Calculated properties

Task: estimate the r2SCAN result for an In atom (bonded to 5 O; 3.85 Å from the defect) at an O vacancy holding one H (charge +1; as H on metal; the missing O was bonded to 2 Ga and 1 Zn; nearest metals Ga at 1.8 Å, Ga at 2.1 Å, Zn at 2.7 Å, In at 3.6 Å and In at 3.9 Å) in a-InGaZnO4 at a low density of 5.24 g/cm³ (remark: not checked against measurements; a learned potential made the glass; without the cell's charged background, about 0.2 eV higher per unit of positive charge; with the core hole its sign may differ).
Answer: initial-state In 1s binding-energy shift (relative to its element's mean in the defect-free film) 0.23 eV and initial-state In 1s binding-energy shift (relative to the same atom without the defect) 0.34 eV

Q: What does rev-vdW-DF2//r2SCAN+rVV10 give for HfI4 adsorbed on the clean Cu2O(111) surface (coverage 0.81 per nm², reacted: CuHfI4 (with Cu from the surface, on Cu and O)) (remark: not checked against measurements; the surface is metastable, as it has a lower form; other products may be lower)?
A: The reactive adsorption energy from the gas (negative if exothermic) is -4.82 eV.

Task: estimate the ωB97M-V/C-PCM//B3LYP-D4 result for the aqueous cleavage of the In-N bond of In(OH)2(H2O)-NH2 (a cluster model of InN) by HCl (3 further explicit waters, etchant at 1 mol/L, its parts already together, a path on which the metal first binds the new group) (remark: this method missed its lab check; includes the metal's uptake of water; the metal may hold too few waters).
Answer: Gibbs energy of the reactant complex relative to the separated reactants (25 °C) -59.9 kJ/mol, Gibbs energy of the first transition state relative to the separated reactants (In-Cl forms, 25 °C) -63.9 kJ/mol, Gibbs energy of the intermediate relative to the separated reactants (with the bond whole and a new group other than water on the metal, 25 °C) -91.9 kJ/mol, Gibbs energy of the second transition state relative to the separated reactants (In-N breaks, 25 °C) -42.7 kJ/mol and Gibbs energy of the product complex relative to the separated reactants (25 °C) -68.9 kJ/mol

Q: What does B2GP-PLYP-D3(BJ)//ωB97X-D3(BJ) give for dissociative electron attachment to gas-phase MoCl5(NH2) yielding Cl⁻ and MoCl4(NH2) (remark: not checked against measurements)?
A: The thermochemical threshold energy at 0 K is -2.05 eV.

Task: estimate the r2SCAN+rVV10 on rescaled rev-vdW-DF2 geometries result for Zn_Ta in Ta(110) (site depth 4.6 Å) (remark: the same calculation in rev-vdW-DF2 missed its lab check on pure metals).
Answer: substitution energy (Zn taken from solid Zn, Ta returned to solid Ta) 0.35 eV

Task: estimate the LAK with a full core hole on r2SCAN geometries result for an O atom (neighbours Ga at 1.86 Å (which has 4 O), In at 2.05 Å (5 O), In at 2.28 Å (6 O), In at 2.57 Å (6 O); 2.08 Å from the defect) at an O vacancy (charge +2; the missing O was bonded to 2 In and 1 Ga; nearest metals In at 2.0 Å, In at 2.2 Å, Ga at 2.3 Å, In at 3.6 Å and Zn at 3.8 Å) in amorphous In-Ga-Zn oxide (In:Ga:Zn = 10:1:1) (remark: such values missed their lab check; a learned potential made the glass; includes a lasting rearrangement of the glass).
Answer: shift of the onset of the O K-edge absorption (relative to the same atom without the defect) -0.77 eV and shift of the centroid of the O K-edge absorption (relative to the same atom without the defect) 0.05 eV

Task: estimate the rev-vdW-DF2 result for the reaction Ti(HN(CH3)2)(N(CH3)2)2Cp(NH)* → Ti(N(CH3)2)2Cp(NH)* + HN(CH3)2* on N/Ti-terminated TiN(100) (remark: this method missed its lab check; the barrier may be far too high, as the path may not begin at the reactant's lowest pose).
Answer: activation barrier from the adsorbed reactant 1.36 eV

Task: estimate the r2SCAN result for Mg-Zr co-doped wurtzite AlN with 16.7% Mg and 16.7% Zr on the cation sites ((0001) film, -2% epitaxial strain, one Al32Mg8Zr8N48 SQS supercell, single-domain state) (remark: the same calculation in r2SCAN+rVV10 missed its lab check).
Answer: piezoelectric constant d33,f of a clamped film (along its normal) 6.12 pm/V

Q: What does ωB97X-D3(BJ) give for gaseous RhCp(PMe3)⁻ (doublet, anion of: (cyclopentadienyl)(trimethylphosphine)rhodium)?
A: The zero-point energy is 5.339 eV.

Q: What does HSE06 + Boltzmann transport with a constant mean free path give for body-centered cubic V (r²SCAN geometry) (remark: not checked against measurements)?
A: The transverse orbital magnetoresistance Δρ/ρ (averaged over three axes, with field times mean free path at 100 T nm) is 0.14 %, the transverse orbital magnetoresistance Δρ/ρ (averaged over three axes, with field times mean free path at 1000 T nm) is 8.0 %, the longitudinal orbital magnetoresistance Δρ/ρ (averaged over three axes, with field times mean free path at 100 T nm) is 0.060 % and the longitudinal orbital magnetoresistance Δρ/ρ (averaged over three axes, with field times mean free path at 1000 T nm) is 2.2 %.

Task: estimate the r2SCAN result for tetragonal ZrO2 in P42/nmc with non-compensating O vacancies at 1.56% of the O sites (epitaxially matched to polar-phase (111) at -2% in-plane biaxial strain, oriented to minimize its own energy, Zr32O63 cell) (remark: the same calculation in r2SCAN+rVV10 missed its lab check).
Answer: mean static permittivity (at fixed strain) 52.2, static permittivity normal to the film (at fixed strain, with its fourfold axis at about 55° to the film's normal) 73.7, lowest principal static permittivity (at fixed strain) 17.8, middle principal static permittivity (at fixed strain) 42.9 and highest principal static permittivity (at fixed strain) 95.9

Task: estimate the RPBE on rescaled r2SCAN geometries result for an unsupported Ø 0.6 nm nanowire with [110] axial orientation, made of Mo [Im-3m] (8 atoms per unit cell) (remark: not checked against measurements).
Answer: excess energy over the bulk crystal (0 K) 1.829 eV/atom and excess energy per nominal surface area (0 K) 2.76 J/m²

Task: estimate the RPBE at r2SCAN's lattice result for C on O's site next to Sn on Hf's site in monoclinic HfO2 [P21/c] (charge +4, at a 3-fold site of O, C1 symmetry, local vibrational mode: the highest of 3, mainly a stretch of O-C) (remark: its lab check passed, but had no case like this).
Answer: harmonic wavenumber 1480 cm-1

Task: estimate the r2SCAN result for a boron–arsenic defect pair (BSi–AsSi) in alpha-quartz SiO2 [P3221] (charge 0, C1 symmetry, local vibrational mode: the 3rd highest of 3, in a phonon gap) (remark: the structure may be metastable in r2SCAN).
Answer: angle of the motion from the c axis (for the defect's B) 67 degrees

Q: What does transition-state theory on r2SCAN+rVV10 give for the reaction [C5H13O2Si]* + Ru(tmm)(CO)3 → [C5H13O2Si]Ru(tmm)(CO)2* + CO (Ru(tmm)(CO)3 = tricarbonyl(trimethylenemethane)ruthenium) at a full inhibitor layer of trimethoxy(propyl)silane (bound by Si(nPr)(OMe)3 + H* → SiC5H13O2* + CH4O; 2.0 per nm²) on a-TiO2 with a surface OH coverage of 4.1 per nm² (surface cell area 1.46 nm², p = 10 Pa) (remark: not checked against measurements; an unconfirmed saddle; one patch of a glass that a learned potential made; with estimated vibrations)?
A: The Arrhenius activation energy of the reaction from the adsorbed state (250 °C) is 1.67 eV, the log10 of the prefactor of the reaction from the adsorbed state in s⁻¹ (250 °C) is 12.7, the log10 of the rate constant of the reaction from the adsorbed state in s⁻¹ (250 °C) is -3.4, the log10 of the reverse rate constant in s⁻¹ (250 °C) is 9.6 and the log10 of the reaction probability per collision (250 °C) is -15.7.

Task: estimate the r2SCAN-D4//ωB97X-D3(BJ) result for the gas-phase ligand-exchange reaction B(CH3)3 + SiH2Cl2 → BCl(CH3)2 + SiH2ClCH3 (remark: not checked against measurements).
Answer: activation enthalpy at 298 K (from separated reactants, singlet path) 158.3 kJ/mol

Q: What does one-shot HSE06 on r2SCAN+rVV10 orbitals and geometries give for a substrate-free ZrO2 film with a thickness of 8 cation layers, cut parallel to the (110) plane of the polar Pca21 crystal (polarization along c, NH substituted for O on both surfaces, 1 per surface per 37 Å² cell) (remark: not checked against measurements; sensitive to the arrangement of H)?
A: The change in ionisation energy from the bare film (from the bulk band edge, mean of both faces) is -0.08 eV.

Task: estimate the HSE06-D3(BJ)//r2SCAN+rVV10 result for the reaction AlCl3(g) → AlCl2* + Cl* (dissociative adsorption; AlCl2 goes to the Ga atom and Cl to the N atom) at two bonded surface atoms (bare Ga and bare N) on adsorbate-free GaN(10-10) (surface cell area 1.32 nm²) (remark: not checked against measurements).
Answer: adsorption energy before reaction (negative if bound) -3.70 eV, reaction energy (from the separated reactants to the product) 0.43 eV and reaction energy (from the separated reactants to the product, at the best site found) -3.86 eV

Task: estimate the PBEsol result for a zirconium-site vacancy (VZr) in Al3 Zr4 [P6/mmm] (remark: the same calculation in r2SCAN missed its lab check on diffusion in compounds).
Answer: effective formation energy (stoichiometric crystal at 300 °C) 2.25 eV

Q: What does ωB97X-D3(BJ) give for gaseous Mo(acac)⁺ (quintet, cation of: (acetylacetonato)molybdenum)?
A: The zero-point energy is 3.088 eV.

Task: estimate the CCSD(T)//ωB97X-D3(BJ) result for the gas-phase dissociation Pt(PMe3) → Pt + PMe3 (remark: not checked against measurements; includes a large, rough spin-orbit shift; a ground state's spin is unsure).
Answer: bond dissociation energy at 0 K 3.34 eV

Task: estimate the ωB97M-V//ωB97X-D3(BJ) result for the gas-phase dissociation Si(nPr)Cl3⁻ → Si(nPr)Cl2 + Cl⁻ (remark: not checked against measurements).
Answer: dissociation energy at 0 K 1.55 eV

Task: estimate the ωB97M-V//ωB97X-D3(BJ) result for the gas-phase ion-pair formation e⁻ + B(OMe) → B⁺ + OCH3⁻ + e⁻ (remark: not checked against measurements).
Answer: thermochemical threshold energy at 0 K 13.09 eV

Q: What does scalar-relativistic PBE0 give for a neutral Co atom interacting with a neutral Ta atom in vacuum (lowest electronic state found, relative to the separated-atom limit) (remark: not checked against measurements; lacks spin-orbit coupling, which matters here)?
A: The interaction energy (1 Å apart) is 124.9 eV, the interaction energy (1.1 Å apart) is 72.71 eV, the interaction energy (1.2 Å apart) is 41.62 eV, the interaction energy (1.3 Å apart) is 22.94 eV, the interaction energy (1.4 Å apart) is 11.96 eV and the interaction energy (1.5 Å apart) is 5.652 eV.

Task: estimate the ωB97M-V//ωB97X-D3(BJ) result for the reactant complex of the gas-phase reaction HfCp2Cl2 + SiH3OH → Hf(OSiH3)CpCl2 + CpH (singlet; second reactant: a molecular model of a lone silanol, in its smallest model; surface modeled: silica) (remark: not checked against measurements).
Answer: enthalpy at 298 K relative to the separated reactants -28.5 kJ/mol

Q: What does ωB97M-V//r2SCAN+rVV10 give for HfI4 on the mono-H-terminated diamond(100)-(2×1) surface, one H per dimer atom (not dissociated, surface concentration 0.99E14 cm-2) (remark: not checked against measurements)?
A: The adsorption energy (negative if bound) is -0.67 eV.

Task: estimate the rev-vdW-DF2 result for the CH3N(CH)CH2CH2N(CH2)CH3 adsorbate on the Al/Co-terminated CoAl(110) facet (remark: some starts fell apart, so it may be short-lived).
Answer: shortest bond from adsorbate C to surface Co 1.89 Å, shortest bond from adsorbate C to surface Al 2.22 Å, shortest bond from adsorbate N to surface Co 2.04 Å, shortest bond from adsorbate N to surface Al 2.15 Å, shortest bond from adsorbate H to surface Co 1.70 Å and longest C-N bond length within the adsorbate 1.52 Å

Q: What does HISS give for a Ga vacancy with added 3 H near the interface of amorphous SiO2 on amorphous InGaZnO4 (model 2) (at a depth of 2.4 Å in amorphous InGaZnO4 from interface 1) (remark: one site in one model; shallow levels aren't counted; includes a wider rearrangement of the stack)?
A: The stable charge with the Fermi level at the VBM of amorphous InGaZnO4 is 4 e and the stable charge with the Fermi level at the CBM of amorphous InGaZnO4 is 0.00 e.

Task: estimate the r2SCAN result for polar orthorhombic (Pca21) ZrO2 with La on 6.25% of the cation sites and compensating vacancies on 1.56% of the O sites ((111) film at +2% biaxial strain, one quasi-random Zr30La2O63 cell) (remark: not checked against measurements).
Answer: lattice constant a 5.361 Å, lattice constant b 5.142 Å and lattice constant c 5.173 Å

Q: What does PBE0-D3(BJ)//ωB97X-D3(BJ) give for the gas-phase dissociative ionization e⁻ + Mo(vinyl)F5 → MoF5⁺ + C2H3 + 2 e⁻ (remark: not checked against measurements)?
A: The thermochemical threshold energy at 0 K is 11.42 eV.

Task: estimate the r2SCAN result for cleavage along the (01-12) plane of C1 Si1 [P63mc] (polytype 4H, one plane's atoms split between the two cleavage faces, C termination on each) (remark: may depend on the slab's thickness; this cut was chosen for its relaxed work, and a flat one may break fewer bonds).
Answer: largest atomic magnetic moment (rigidly separated, far apart) 0.52 μB

Q: What does HSE06 give for a Ga vacancy near the interface of Al2O3 on GaN(0001) (3.4-Å depth in GaN relative to interface 1, (0001) (Ga-polar) GaN face adjoining Al2O3, bonded to 4 N atoms) (remark: one site in one model; a metastable level; this method missed its lab check)?
A: The vertical level above valence band of GaN (charge 0 to -1) is 2.00 eV, the relaxation energy after the vertical transition (charge 0 to -1) is 0.44 eV, the vertical level above valence band of GaN (charge -1 to 0) is 0.83 eV, the relaxation energy after the vertical transition (charge -1 to 0) is 0.73 eV and the mass-weighted displacement ΔQ between the charge states (0/-1) is 3.2 amu^½ Å.